First-principles data

When Al on Si's site next to Ge on Si's site in α-quartz SiO2 (P3221) (charge 0, spin 1/2, about C1 symmetry) is calculated with PBEsol on HSE06 geometries (remark: HSE06, which gave the structure, may spread the hole too far), the net spin on all the Al atoms is -0.01 electrons, the net spin on all the Ge atoms is -0.01 electrons, the net spin on all the O atoms is 1.02 electrons and the net spin on all the Si atoms is 0.00 electrons.

We ran r2SCAN on HSE06 geometries on an Al vacancy complexed with B substituting for Al in wurtzite AlN (charge -2, spin 1/2, about C1 symmetry) and found that its net spin on all the Al atoms is 0.01 electrons, its net spin on all the B atoms is -0.02 electrons and its net spin on all the N atoms is 1.01 electrons.

We ran r2SCAN on HSE06 geometries on C on Al's site next to interstitial O in alpha-Al2O3 (R-3c) (charge +2, spin 1/2, about C1 symmetry) and found that its net spin on all the Al atoms is -0.01 electrons, its net spin on all the C atoms is 0.00 electrons and its net spin on all the O atoms is 1.01 electrons.

When N substituting for O complexed with Al substituting for Ga in InGaZnO4 (P2/m) (Ga and Zn ordered in rows, charge +2, spin 1/2, on the O site with 2 Ga and 2 Zn at a mean 1.99 Å, about Cs symmetry) is calculated with DD-PBE0 on HSE06 geometries, the net spin on all the Al atoms is 0.00 electrons, the net spin on all the Ga atoms is 0.00 electrons, the net spin on all the In atoms is 0.00 electrons, the net spin on all the N atoms is 0.52 electrons, the net spin on all the O atoms is 0.41 electrons and the net spin on all the Zn atoms is 0.07 electrons.

When the vacancy complexed with a substitutional Al dopant in diamond cubic Si (Fd-3m) (charge 0, spin 1/2, about C2h symmetry) is calculated with PBEsol on HSE06 geometries (remark: sensitive to the k-mesh), the net spin on all the Al atoms is 0.03 electrons and the net spin on all the Si atoms is 0.97 electrons.

We ran HSE06 hybrid DFT on Al on Zr's site in monoclinic ZrO2 (P21/c) (charge +1, spin 1, about C1 symmetry) (remark: a lower, rearranged state exists) and found that its net spin on all the Al atoms is -0.01 electrons, its net spin on all the O atoms is 2.07 electrons and its net spin on all the Zr atoms is -0.06 electrons.

When Al substituting for Hf in o-HfO2 (Pca21) (charge 0, spin 1/2, about C1 symmetry) is calculated with PBEsol on HSE06 geometries (remark: a lower, rearranged state exists; the electron may be partly the host's own), the net spin on all the Al atoms is -0.01 electrons, the net spin on all the Hf atoms is -0.02 electrons and the net spin on all the O atoms is 1.02 electrons.